Na2GeO3 (P31), (10-10) surface / r2SCAN meta-GGA / γ_surf: 0.59 J m⁻²
CrGaO3(0001) surface (R3c) / r2SCAN meta-GGA (remark: may be polar) / γ_surf: 1.63 J m⁻²
CoTc3(01-12) surface (R-3m) / r2SCAN meta-GGA / γ_surf: 2.89 J m⁻²
Ir2LuGe2(113) surface (P4/nmm) / r2SCAN meta-GGA / γ_surf: 1.46 J m⁻²
C40 chromium disilicide(11-21) surface, nonmagnetic calculation / r2SCAN meta-GGA / γ_surf: 2.16 J m⁻²
CuNi2Si(111) surface (P4/mmm), nonmagnetic calculation / r2SCAN meta-GGA / γ_surf: 1.75 J m⁻²
LiCuAl (P-3m1), (01-11) surface / r2SCAN meta-GGA / γ_surf: 0.91 J m⁻²
La5NSe4(103) surface (P-1) / r2SCAN meta-GGA / γ_surf: 0.57 J m⁻²
Cu3Ge2Nb2O12(112) surface (C2/m) / r2SCAN+U (remark: perhaps lowered by a distortion) / γ_surf: 1.33 J m⁻²
HfCu2 (P6/mmm), (10-11) surface / r2SCAN meta-GGA / γ_surf: 1.82 J m⁻²
SrMgCdP2 (P21/m), (101) surface / DFT (PBEsol) / γ_surf: 0.76 J m⁻²
Cu2BiSbSe2S2(012) surface (Pmn2_1) / r2SCAN+D4 / γ_surf: 0.46 J m⁻²
BeMoTi2(102) surface (P4/mmm) / r2SCAN meta-GGA / γ_surf: 2.25 J m⁻²
CuBiS2(0001) surface (P3m1) / r2SCAN meta-GGA (remark: may be polar) / γ_surf: 0.29 J m⁻²
CuCrO4 (P-1), (010) surface / r2SCAN+U+rVV10 / γ_surf: 0.28 J m⁻²
Ta7HfCu8O24(111) surface (P2) / r2SCAN meta-GGA (remark: perhaps lowered by a distortion) / γ_surf: 0.76 J m⁻²
LiSn2O6H3(100) surface (Cm) / r2SCAN+rVV10 / γ_surf: 1.00 J m⁻²
AlLiC(101) surface (P4/nmm) / r2SCAN meta-GGA (remark: perhaps lowered by a distortion) / γ_surf: 1.07 J m⁻²
D022 Ni3Nb(001) surface, nonmagnetic calculation / r2SCAN meta-GGA / γ_surf: 2.61 J m⁻²
CsNO3 (P31), (0001) surface / r2SCAN+rVV10 / γ_surf: 0.37 J m⁻²
Pt4Zr3As4(211) surface (P-43m) / r2SCAN meta-GGA (remark: perhaps lowered by a distortion) / γ_surf: 1.43 J m⁻²
Ga2MgTe4(101) surface (I-4) / r2SCAN+rVV10 / γ_surf: 0.55 J m⁻²
GaZn2CuTe4(110) surface (Pc) / r2SCAN meta-GGA / γ_surf: 0.29 J m⁻²
GaCoNb4(111) surface (P4/mcc), nonmagnetic calculation / r2SCAN meta-GGA / γ_surf: 2.46 J m⁻²